Calculated properties

When Cd₂GeSiAs₄ (space group I4̄) is calculated with DFT-PBEsol, the formation energy per atom is -0.08 eV per atom. When LaScRh (space group P4/nmm) is calculated with hybrid DFT (HSE06), the formation energy per atom is -0.75 eV per atom. We ran r2SCAN+D3(BJ)-ATM on KRbTl₂O₂ (space group Cm) and found that its formation energy per atom is -1.11 eV per atom. When SrAg₂Se₂ (space group P3̄m1) is calculated with DFT (LDA), the formation energy per atom is -0.87 eV per atom. When AgSi (space group P2₁/m) is calculated with DFT (r2SCAN), the formation energy per atom is 0.34 eV per atom. When Rb₂RuClBr₅ (space group I4mm) is calculated with vdW-DF2, the formation energy per atom is -1.59 eV per atom. When Ba₆ZrSe₅O₃ (space group Fmm2) is calculated with hybrid DFT (HSE06) (remark: doubtful: it includes the strain energy of another functional's geometry), the formation energy per atom is -2.36 eV per atom. When Zr3SSe3Te2 (space group P3m1) is calculated with BEEF-vdW, the formation energy per atom is -1.22 eV per atom. We ran DFT-PBEsol on Lu₄O₄H₃F (space group Pm) and found that its formation energy per atom is -2.67 eV per atom. When BeSnGe₂P₄ (space group I4̄) is calculated with hybrid DFT (HSE06), the formation energy per atom is 0.05 eV per atom. We ran DFT-PBEsol on KCo₂P₂ (space group I4/mmm) and found that its formation energy per atom is -0.64 eV per atom. We ran PET-OMat-S (machine-learned potential) on BaNiGa (space group P6̄m2) and found that its formation energy per atom is -0.23 eV per atom. When In₂PBi (space group I4̄2d) is calculated with AM05, the formation energy per atom is -0.05 eV per atom. When Hf₂TiNi (space group P4mm) is calculated with DFT (r2SCAN), the formation energy per atom is -0.16 eV per atom. When CaHgC₄N₄S₄ (space group I4̄) is calculated with rVV10 (remark: doubtful: it includes the strain energy of another functional's geometry), the formation energy per atom is -0.22 eV per atom. We ran PET-MAD-S 1.6 (machine-learned potential) on ZrGa₂Al (space group P4/mmm) and found that its formation energy per atom is -0.51 eV per atom.